Calculated properties

At the r²SCAN level, Sc<sub>4</sub>PdCu<sub>2</sub>Ga(10-10) surface [R-3m, rhombohedral] (film thickness 4.0 Å) shows a work function Φ of 3.31 eV.
At the LDA level, a (0001)-oriented slab of YbAl<sub>2</sub>Ge<sub>2</sub> (slab thickness of about 14 Å) (remark: doubtful) shows a work function Φ of 4.24 eV.